{"formula": "MgIn3", "sg": "No. 221", "case": "r2SCAN structure", "xc": "r2SCAN + SOC", "ρλ at constant λ [×10⁻¹⁶ Ω m²]": 9.81}
{"formula": "an α-In2Se3-type monolayer of Ga2Se3 in its polar form", "case": "the polar form is taken with its fourfold metal below and sixfold above, in an applied vertical field D/ε0, positive upward, atoms held fixed, steps are vacuum above minus below, without the applied field's own drop", "xc": "DFT (PBEsol)", "remark": "not checked against measurements", "potential jump in a 2 V/nm applied perpendicular field [mV]": 461.7}
{"formula": "exchange reaction PtF6(g) + AlH3(g) → PtHF5(g) + AlH2F(g)", "xc": "CCSD(T)//ωB97X-D3(BJ)", "remark": "not checked against measurements; a large T1 diagnostic; a species has a lower, rearranged form; strong spin-orbit coupling is left out", "enthalpy change of the reaction at 298 K [kJ/mol]": -280.8}
{"formula": "O diffusion into the Al/Ni-terminated NiAl(110) surface", "case": "the most weakly bound atom of an adsorbed layer of 10.0 O atoms/nm² (7 per cell), with the others left on the surface, from its most stable site up to 2.15 Å deep to that 2.15 to 4.3 Å deep", "xc": "RPBE on rescaled rev-vdW-DF2 geometries", "remark": "not checked against measurements", "overall electronic energy barrier (w/o ZPVE) [eV]": 1.37}
{"formula": "Si(001)-(2×1):H surface with SB steps of the rebonded type, bare only at the reaction site", "case": "reaction GeH4(g) → GeH3* + H* (dissociative adsorption) at two neighbouring rebonded atoms at a step's foot (bare Ge and bare Ge), 4.73 nm² cell", "xc": "rev-vdW-DF2//r2SCAN+rVV10", "remark": "r2SCAN+rVV10 missed its lab check on barriers", "energy barrier measured from the adsorbed state [eV]": 0.14, "apparent activation energy (TS relative to the separated reactants) [eV]": -0.31, "barrier for the reverse reaction [eV]": 1.66}
{"formula": "polar orthorhombic (Pca21) HfO2 with Lu on 12.5% of the cation sites and compensating vacancies on 3.12% of the O sites", "case": "stress-free, one quasi-random Hf28Lu4O62 cell", "xc": "DFT (PBEsol)", "remark": "not checked against measurements", "K_VRH [GPa]": 206, "shear modulus (Voigt–Reuss–Hill average) [GPa]": 89}
{"formula": "amorphous phase of In-Ga-Zn-O with 1:1:4 cation stoichiometry", "case": "O atom (bonded to 1 Ga and 3 Zn; 3.53 Å from the defect) at interstitial H (charge -1; as a hydroxyl; nearest metals Zn at 2.3 Å, In at 2.6 Å, Ga at 2.7 Å, In at 2.8 Å and Ga at 2.8 Å)", "xc": "DFT (r2SCAN)", "remark": "such values missed their lab check; a learned potential made the glass; it may ionize in a larger cell; metals trap two of the electrons, and in HSE06 such forms are almost never as stable as charge +1", "C_Q (e²qQ/h) of ¹⁷O [MHz]": 1.94, "quadrupole asymmetry parameter η": 0.26}
{"formula": "amorphous SiO2 with 4.1 OH per nm²", "case": "reaction Mo(CO)6 → Mo(CO)5* + CO at a full inhibitor layer of butanoic acid (bound by nPrCOOH + OH* → C4H7O2* + H2O; 3.4 per nm²), less one molecule per cell,, 1.45 nm² cell, gas at 10 Pa", "xc": "transition-state theory on optB88-vdW//r2SCAN+rVV10", "remark": "not checked against measurements; one patch of a glass that a learned potential made; the slab has a lower form; with estimated vibrations", "lg(k/s⁻¹) for the reaction starting from the adsorbed state, 250 °C": 0.8}
{"formula": "a-Si3N4 with an areal density of 4.3 per nm² for NH2 and 4.3 per nm² for NH", "case": "reaction N-H* + AlHMe2 → N-AlMe2* + H2 (AlHMe2 = hydridodimethylaluminium), 1.16 nm² cell, gas at 10 Pa", "xc": "transition-state theory on optB88-vdW//r2SCAN+rVV10", "remark": "r2SCAN+rVV10 missed its lab check on sticking probabilities; a higher saddle may lie on the way; its edge-sharing tetrahedra may be unusually reactive; one patch of a glass that a learned potential made; the slab has a lower form", "log10 of the site-normalized net reaction rate in s⁻¹ at 150 °C, with competing channels neglected": 4.5, "log10 of the site-normalized net reaction rate in s⁻¹ at 250 °C, with competing channels neglected": 4.5, "log10 of the site-normalized net reaction rate in s⁻¹ at 350 °C, with competing channels neglected": 4.4, "log10 of the site-normalized net reaction rate in s⁻¹ at 450 °C, with competing channels neglected": 4.4}
{"formula": "La-doped wurtzite AlN with La on 25% of cation sites, filling adjacent (0001) planes one after another", "case": "stress-free, Al36La12N48 cell", "xc": "DFT (r2SCAN)", "remark": "not checked against measurements", "unit-cell parameter a [Å]": 3.269, "unit-cell parameter c [Å]": 5.481}
{"formula": "amorphous InGaZnO4", "case": "O atom (neighbours Ga at 2.00 Å (which has 6 O), In at 2.17 Å (4 O), In at 2.21 Å (5 O), Ga at 2.23 Å (4 O); 2.57 Å from the defect) at an O vacancy holding one H (charge +1; as H on metal; the missing O was bonded to 2 In and 1 Ga; nearest metals Ga at 1.9 Å, In at 2.1 Å, In at 2.7 Å, In at 3.5 Å and In at 3.6 Å)", "xc": "r2SCAN ΔSCF", "remark": "not checked against measurements; a learned potential made the glass; without the cell's charged background, about 0.2 eV higher per unit of positive charge", "O 1s XPS binding energy shift vs. the mean over O atoms in the defect-free film [eV]": -0.49}
{"formula": "Si4O5N2-on-silicon system with (001) substrate orientation", "case": "Si atom (bonded to 2 N at 1.63 to 1.76 Å and 2 O at 1.67 to 1.68 Å; 1.6 Å from the defect's centre; 2.8 Å into the amorphous Si4O5N2 from the interface) at an N dangling bond (backed by two Si) (charge -1; 3.8 Å into the amorphous Si4O5N2 from the interface) in a stack", "xc": "PBEsol ΔSCF on HSE06 geometries", "remark": "atoms' shifts narrowly missed their lab check; one small model of the interface; the frozen core made Si's shifts 12% too large in test molecules; includes this model's interface dipole", "Si 2p CLS vs. the average BE inside defect-free Si [eV]": 1.21, "Si 2p binding energy shift due to initial-state effects, relative to the line averaged over the silicon interior before the defect is introduced [eV]": -0.44, "Si 2p final-state shift, referenced to the mean peak position in the interior of the pristine Si [eV]": 1.65}
{"formula": "electron-impact fragmentation of POI gas into the cation PI⁺ and the atomic anion O⁻", "xc": "ωB97M-V//ωB97X-D3(BJ)", "remark": "not checked against measurements", "thermochemical reaction threshold ΔE(0 K) [eV]": 13.46}
{"formula": "a-HfO2 slab with 6.7 surface OH per nm²", "case": "tetrakis(tert-butoxo)hafnium adsorbed on a full inhibitor layer of (dimethylamino)trimethylsilane (bound by SiMe3(NMe2) + H* → SiC3H9* + C2H7N; 2.5 per nm²), less one molecule per cell,, 1.19 nm² cell, gas at 10 Pa", "xc": "transition-state theory on r2SCAN+rVV10", "remark": "not checked against measurements; crowded by its periodic images; one patch of a glass that a learned potential made; with estimated vibrations", "log10 of the equilibrium fractional coverage by the intact molecule at 250 °C, ignoring reactions": -5.7}
{"formula": "the reaction AlHBr* → AlH* + Br* on Mo(110)", "xc": "rev-vdW-DF2", "remark": "this method puts whole depositions too far uphill; a bond is so stretched that an adsorbate may be little more than its pieces", "energy change of the surface reaction, each species adsorbed on its own [eV]": -0.39}
{"formula": "Zn dissolved interstitially in a-SiCN:H with 21% H", "case": "charge +2, mean over cells' lowest sites", "xc": "DFT (r2SCAN)", "remark": "this method missed its lab check; the glass is a bond-switching model; the guest binds to a flaw of the glass in some cells", "first-neighbour distance of the Zn atom [Å]": 1.92}
{"formula": "aqueous-phase Si-Si bond-breaking reaction of OH⁻ with Si(OSiH3)(SiH3)2-SiH3 (a model compound for silicon underneath its native oxide layer)", "case": "3 further explicit waters, etchant at 1 mol/L, associative path", "xc": "LC-ωPBE-D3(BJ)/SMD//B3LYP-D4", "remark": "this method missed its lab check", "G(reactant complex) − G(separated reactants) at 25 °C [kJ/mol]": 37.1, "ΔG of the first intermediate (adduct) vs. separated reactants at 25 °C [kJ/mol]": 21.6, "Gibbs free energy of TS2 (Si–Si bond cleavage) relative to the separated reactants at 25 °C [kJ/mol]": 52.8, "Gibbs energy of the 2nd intermediate with respect to the infinitely separated reactants at 25 °C (bond ruptured, new group attached to the centre) [kJ/mol]": 28.0, "G_rel of the product complex (25 °C, reference: infinitely separated reactants) [kJ/mol]": -92.3}
{"formula": "surface obtained by adding 1.5 F atoms per nm² to bare Cu(111)", "case": "recoil ejection of Cu from the surface, kick along the outward normal to the Cu atom, which has 9 Cu-Cu and 1 Cu-F bonds to the surface and lies 1.40 Å below the highest atom, 0.66 nm² cell at 0 K, one trajectory after a recoil of 5.706 eV", "xc": "r2SCAN molecular dynamics", "remark": "may be off, as the trajectory didn't conserve energy well", "height gained by the copper atom after 121.97 fs [Å]": 3.52, "height gained by the copper atom after 154.66 fs [Å]": 4.04}
{"formula": "the gas-phase dissociative electron attachment e⁻ + GeH2(SiH3) → GeH2 + SiH3⁻", "xc": "CCSD(T)//ωB97X-D3(BJ)", "remark": "not checked against measurements", "thermochemical reaction threshold ΔE(0 K) [eV]": 0.69}
{"formula": "the gas-phase dissociation Ru(EtCp)Me(CO)2⁺ → RuMe(CO)2⁺ + EtCp", "xc": "ωB97M-V//ωB97X-D3(BJ)", "remark": "not checked against measurements", "fragmentation energy at 0 K [eV]": 3.79}
{"formula": "an isolated pair of neutral K and Tl atoms", "case": "lowest electronic state found, head-on collision, by centre-of-mass energy", "xc": "scalar-relativistic MP2", "remark": "not checked against measurements; lacks spin-orbit coupling, which matters here", "minimum interatomic separation R_min in a collision at 1 eV [Å]": 2.454, "minimum interatomic separation R_min in a collision at 3 eV [Å]": 2.158, "minimum interatomic separation R_min in a collision at 10 eV [Å]": 1.805, "minimum interatomic separation R_min in a collision at 30 eV [Å]": 1.479, "minimum interatomic separation R_min in a collision at 100 eV [Å]": 1.148}
{"formula": "Si(001)-(2×1):H surface (termination intact outside the sites involved)", "case": "band of the umbrella of GeH3 bonded to Ge (2 modes per cell) at the reacting site after the step Ge2H6(g) → GeH3* + GeH3* (at neighbouring atoms of two dimers in one row (bare Ge and bare Ge)), 2.4 nm² cell", "xc": "rev-vdW-DF2", "remark": "the product may have lower forms", "harmonic freq. (intensity-weighted avg.) [cm-1]": 751}
{"formula": "the aqueous cleavage of the Al-O bond of AlF2(H2O)-OAl(OH)2(H2O) (a cluster model of Al2O3) by HF with H3O⁺", "case": "3 further explicit waters, etchant at 1 mol/L, its parts already together, a path on which the metal first binds the new group", "xc": "ωB97M-V/SMD//B3LYP-D4", "remark": "this method missed its lab check; the change with temperature is unreliable; the metal has fewer neighbors than in many solids, so may react far more easily than its film; the metal may hold too few waters; ωB97M-V's barriers on metals are below measured ones; forms with a further bridge, which can be much lower, were left out", "overall free-energy barrier ΔG‡ (80 °C, largest climb from the reactants or any earlier minimum) [kJ/mol]": 38.7, "log10(k_Eyring/s⁻¹) per bond at 80 °C with 1 mol/L pre-associated etchant": 7.1}
{"formula": "polar orthorhombic (Pca21) ZrO2 with Ca on 3.12% of the cation sites and compensating vacancies on 1.56% of the O sites", "case": "(111) film at -1% biaxial strain, one quasi-random Zr31CaO63 cell, uniform polarization reversal through the tetragonal structure", "xc": "DFT-LDA", "remark": "the same calculation in r2SCAN+rVV10 missed its lab check; real films switch at far lower fields", "E_c,int from the path's maximum slope, forward direction [MV/cm]": 8.1, "intrinsic switching field from the maximum slope of the energy path, backward [MV/cm]": 7.7}